DFT results

amorphous indium gallium zinc oxide with an atomic ratio of In:Ga:Zn = 2:3:1, O atom (bonded to 1 In, 1 Ga and 2 Zn; 2.75 Å from the defect) at an O vacancy holding one H (charge +1; as H on metal; the missing O was bonded to 1 In and 2 Ga; nearest metals Ga at 1.8 Å, In at 2.2 Å, Ga at 2.9 Å, Ga at 3.4 Å and Ga at 3.6 Å); LAK on r²SCAN geometries (remark: such values missed their lab check; a learned potential made the glass; includes a lasting rearrangement of the glass); ¹⁷O quadrupole coupling C_Q (eQV_zz/h) 4.29 MHz
InGaZnO4 in a low-density amorphous state at 4.75 g/cm³, Ga atom (neighbours O at 1.83, 1.83, 1.84 and 1.86 Å; nearest metal In at 2.98 Å; 3.48 Å from the defect) at interstitial H (charge 0; as H on metal; nearest metals Zn at 1.6 Å, Ga at 3.5 Å, Ga at 4.1 Å, Ga at 4.2 Å and In at 4.4 Å); r2SCAN (remark: a learned potential made the glass; this form is never the stable one in HSE06); s-channel spin population in the atom's projector augmented-wave sphere -0.002 electrons; atomic p spin population (PAW sphere) -0.002 electrons; d-projected spin population within the atomic PAW sphere 0.003 electrons
monoclinic HfO2 (P21/c), As on Hf's site, net spin 0 μB at charge -3 and 1 μB at charge -4; DD-r²SCAN (remark: one charge is never the lowest (negative U); the same atoms are lower as another defect; a lower electronic state was found; it has rearranged away from the named sites; such values missed their lab check); vertical electron photoionization energy of the defect in charge state -4 3.59 eV
amorphous Ta2O5 with 4.7 OH/nm², reaction OH* + BuPO3H2 → O2P(OH)Bu* + H2O (BuPO3H2 = butylphosphonic acid), 1.27 nm² cell; ωB97M-V//r²SCAN+rVV10 (remark: not checked against measurements; one patch of a glass that a learned potential made; the slab has a lower form); reaction energy to the adsorbed products, relative to the separated reactants -2.23 eV; reaction energy including product desorption, relative to the separated reactants -0.93 eV; E_des of the gaseous product 1.30 eV
first intermediate in the aqueous cleavage of the Si-Si bond of SiH2(OH)-SiF3 (a cluster model of silicon) by OH⁻, 3 further explicit waters, etchant at 1 mol/L, associative path; at this point: adduct; ωB97M-V/SMD//B3LYP-D4; Si-Si Wiberg bond order (bond to the leaving group) 0.68; IAO charge on the central Si atom 1.04 e; IAO partial charge of the leaving silicon atom 1.39 e
t-phase HfO2 (space group P42/nmc) with 6.25 cation% Ti, clamped to the polar phase's (001) plane at 0% biaxial strain, in its own lowest orientation, one quasi-random Hf30Ti2O64 cell; HSE06 on r²SCAN+rVV10 geometries (remark: not checked against measurements; the tetragonal cell is distorted, and is tetragonal only on average); calculated band gap (counting any defect levels) 5.07 eV
Si(111) with a monolayer of H (one on each outermost Si atom), etch step (*Si)GeH3 + H2O(g) → *SiH + GeH3(OH)(g) (H2O breaking the last Ge-Si back bond), 1.15 nm² cell; r²SCAN+rVV10; r(Si–H) (newly formed bond, product) 1.49 Å
amorphous indium gallium zinc oxide with an atomic ratio of In:Ga:Zn = 1:1:4, Zn atom (bonded to 4 O at 1.91 to 2.00 Å), defect-free, quenched sample 4; r2SCAN (remark: such values missed their lab check; a learned potential made the glass); ⁶⁷Zn quadrupolar coupling constant C_Q 22.6 MHz; EFG tensor asymmetry 0.47
amorphous In-Zn-O with In:Zn = 1:3, Zn atom (bonded to 5 O; 3.99 Å from the defect) at interstitial H (charge -1; as H on metal; nearest metals Zn at 1.8 Å, Zn at 1.9 Å, In at 2.1 Å, Zn at 2.9 Å and Zn at 3.0 Å); r2SCAN (remark: such values missed their lab check; a learned potential made the glass; usually not the lowest form at this charge); ⁶⁷Zn quadrupolar coupling constant C_Q -21.2 MHz; EFG tensor asymmetry 0.53
SiHF3(a) → SiHF2(a) + F(a) on the Rh(111) facet; RPBE//rev-vdW-DF2 (remark: it probably has a faster way to split; DFT didn't follow the whole path; the reactant is unbound in this method, so this means little); activation energy from the adsorbed reactant 1.21 eV
2H-molybdenum disulphide (P63/mmc, No. 194), H_i-N_S complex, 2H polytype, at the measured lattice, charge 0, atom: Mo with 1 N at 2.09 Å and 5 S at 2.40 to 2.41 Å, 2.1 Å from the defect; PBEsol ΔSCF on r²SCAN geometries (remark: such values missed their lab check, which had only other elements); Mo 3d core-level shift (CLS) referenced to the ideal bulk crystal 0.07 eV
an extra Mg atom in phosphosilicate glass with one P to eight Si, charge +1, mean over cells' lowest sites; r2SCAN (remark: the glass is a bond-switching model; an electronic state is unsure); QTAIM charge of Mg 1.58 e; total magnetization 1 μ_B
the aqueous cleavage of the Si-O bond of Si(OH)3-OSiH3 (a cluster model of SiO2) by water (helped by H2PO4⁻), 3 further explicit waters, etchant at 1 mol/L, associative path; ωB97M-V/SMD//B3LYP-D4 (remark: this method missed its lab check); ΔG(separated reactants → product complex) at 25 °C 26.3 kJ/mol
aqueous equilibrium C2H6O7P2²⁻ ⇌ C2H5O7P2³⁻ + H⁺, ligand, in any protonation state: 1-hydroxyethane-1,1-diphosphonate; ωB97M-V/SMD//B3LYP-D4 with 12 explicit outer waters (remark: the method's mean absolute error on like measurements is 1.1 log units); acid dissociation constant (pKa) at 25 °C 6.8; standard free energy of reaction (ΔG°_r, 25 °C) 38.8 kJ/mol
gaseous MnH, name: manganese monohydride; ωB97M-V without VV10//ωB97X-D3(BJ) (remark: a ground state's spin is unsure); total dipole moment 1.16 D
bcc Mo(211) with one adsorbed C atom per cell, 146 Å² surface cell; PBEsol + Boltzmann transport (remark: the same calculation in r2SCAN missed its lab check); fraction of drift momentum lost in surface scattering, 1 - p (0 if specular) 0.618; direction-averaged (ρ − ρ_bulk)·d per surface of a thick film 6.89 μΩ cm nm; thickness-normalized surface resistivity contribution, Δρ·t per surface, thick film, [1-1-1] current direction 5.95 μΩ cm nm; thickness-normalized surface resistivity contribution, Δρ·t per surface, thick film, [01-1] current direction 7.82 μΩ cm nm; diffuse scattering cross section per defect 27.9 Å²; resistivity-thickness product increment from surface defects, per unit areal density (1 nm⁻²), referenced to the clean surface 3.11 μΩ cm nm
gaseous PF4, name: phosphorus tetrafluoride; ωB97M-V//ωB97X-D3(BJ); ΔE_relax (cation, neutral geometry → cation geometry) -3.12 eV; anion energy change on optimisation from the neutral molecule's geometry -1.39 eV
O-substituted β-Si3N4(10-10) (initially bare, 2 N → 3 O per site, 1.5 sites/nm²), reaction 2 N(surface) + 3/2 O2(g) → 3 O(surface) + N2(g), 1.32 nm² cell; r²SCAN+rVV10 (remark: not checked against measurements; a rebuilt layer, which a real surface needn't reach); mean energy change of the reaction on going from zero to this coverage -12.85 eV
gas-phase reaction La(OEt)3 + H2O → La(OH)(OEt)2 + EtOH; transition-state theory on ωB97M(2)//PBE0-D3(BJ) (remark: not checked against measurements; the saddle lies below the separated products; the reactants first form a complex; the barrier from the reactants' complex may be much higher); decadic logarithm of the rate per molecule (s⁻¹) at T = 400 °C with 100 Pa of the co-reactant 6.7
amorphous Al2O3 with 7.2 OH per nm², reaction O-H* + Si3H8 → O-SiH2(SiH3)* + SiH4, 1.11 nm² cell; optB88-vdW//r²SCAN+rVV10 (remark: r2SCAN+rVV10 missed its lab check on barriers; a higher saddle may lie on the way; includes a surface proton's move; one patch of a glass that a learned potential made; other bonds change too; the slab has a lower form); barrier height measured from the adsorbed state 1.14 eV
bixbyite indium(III) oxide (Ia-3, No. 206), N_i center, charge +1, spin 1, about C1 symmetry, nucleus: In with 6 O at 2.09 to 2.36 Å and 1 N at 2.33 Å, 2.33 Å from the atom with the most spin; DD-PBE0 on HSE06 geometries (remark: the isotropic part lacks core polarization); isotropic hyperfine coupling constant a_iso for ¹¹⁵In -30.0 MHz; axial hyperfine parameter b for indium-115 (with A∥ = a + 2b) 3.71 MHz
Hf0.5Zr0.5O2 with the monoclinic P21/c crystal structure, clamped to the polar phase's (101) plane at -1% biaxial strain, in its own lowest orientation, one quasi-random Hf16Zr16O64 cell; r2SCAN (remark: not checked against measurements; the monoclinic phase is strongly distorted); calculated band gap 4.91 eV
gaseous Hf(SH), name: (sulfanyl)hafnium; B2GP-PLYP-D3(BJ)//ωB97X-D3(BJ) (remark: not checked against measurements; spin-contaminated; the neutral has a lower form); VIE 6.72 eV; adiabatic ionization energy 6.64 eV; EA_v 0.51 eV; adiabatic electron affinity (anion optimises to a rearranged structure) 2.83 eV
crystalline germanium (Fd-3m) with 6.8×10²⁰ cm⁻³ of tin impurities occupying 1.56% of the lattice sites, periodic array of neutral dopants, at the undoped r2SCAN lattice, no spin-orbit coupling, conduction band edge taken at L; r2SCAN (remark: not checked against measurements); free carriers per dopant in the host bands 0.00
single Al-for-Ni substitution 1.6 Å under the mixed Ni–Si termination of NiSi(010), axes b < a < c; BEEF-vdW on rescaled rev-vdW-DF2 geometries (remark: the same calculation in rev-vdW-DF2 missed its lab check on pure metals; metastable, as a structure with a displaced host atom lies lower); substitution energy of Al for Ni relative to solid Al and ferromagnetic bulk Ni 1.43 eV; E_segr from a like site at 5.0 Å depth to this site (negative if exothermic) -0.44 eV
the aqueous cleavage of the Si-O bond of Si(OH)-O at a corner of the prism Si6O9, on the edge between its two triangles, whose other corners bear H (a cluster model of SiO2) by HF2⁻, 3 further explicit waters, etchant at 1 mol/L, an alternative to the lowest path found, associative path; r²SCAN-D4/SMD//B3LYP-D4 (remark: this method missed its lab check); Gibbs free energy barrier at 25 °C (largest rise from the reactants or any preceding minimum) 46.0 kJ/mol
zirconium diboride (P6/mmm, No. 191), interstitial H diffusion, at the highest saddle for diffusion within the (001) plane, H next to 2 B; r2SCAN; closest H-B contact 1.30 Å; shortest distance from H to any B site of the undistorted host lattice 1.19 Å; H hop length 1.01 Å
aqueous cleavage of the Si-Cl bond of Si(OSiH3)(OH)2-Cl (a cluster model of SiO2 with leftover Cl) by acid hydrolysis with H3O⁺, 3 further explicit waters, etchant at 1 mol/L, associative path; ωB97M-V/C-PCM//B3LYP-D4 (remark: this method missed its lab check; probably too high, as the hydronium must stay beside the bond); ΔGRC relative to isolated reactants (T = 25 °C) 34.3 kJ/mol; ΔG of TS1 for Si-O bond formation at 25 °C with respect to the separate reactants 67.9 kJ/mol; Gibbs free energy of the intermediate (adduct) relative to the separated reactants at 25 °C 71.3 kJ/mol; ΔG_TS2 (Si-Cl breaking + H transfer, T = 25 °C, relative to the free reactants) 69.8 kJ/mol; ΔG(separated reactants → product complex) at 25 °C 44.5 kJ/mol
isolated Zn⁰–Rh⁰ atom pair, lowest electronic state found, spin-unrestricted; scalar-relativistic Hartree-Fock (remark: unlike r2SCAN's); net number of unpaired electrons at 2 Å 3; net number of unpaired electrons at 2.2 Å 3
Al/Ti co-doped HfO2 (6.25/3.12 cat.%, antipolar o-phase, Pbca) with 1.56% of its O sites vacant for charge balance, stress-free, one quasi-random Hf29Al2TiO63 cell; r²SCAN+rVV10; mean Bader charge on Al atoms 2.60 e; mean Bader charge on Hf atoms 2.73 e; mean Bader charge on Ti atoms 2.31 e; mean Bader charge on O atoms -1.37 e
SrNi2Ge2 (I4/mmm), r2SCAN structure; LAK; specific Sharvin conductance, (001) plane 0.523 ×10¹⁵ S/m²; specific Sharvin conductance, (100) plane 0.776 ×10¹⁵ S/m²; specific Sharvin conductance, (110) plane 0.744 ×10¹⁵ S/m²; specific Sharvin conductance, (101) plane 0.777 ×10¹⁵ S/m²; specific Sharvin conductance, (111) plane 0.748 ×10¹⁵ S/m²
an interstitial O2 molecule in amorphous In-Ga-Zn oxide (In:Ga:Zn = 5:1:3), at a site beside a void where it rests at charge 0 as a triplet O2 molecule, with O bonded to no metal, and O bonded to no metal, Fermi level at the conduction band minimum, against O2 gas; DD-PBE0 (remark: a learned potential made the glass; not checked against measurements, and a related check on crystals missed; without dispersion; one site in one model; includes a lasting rearrangement of the glass); energy of formation for charge state -2 -0.11 eV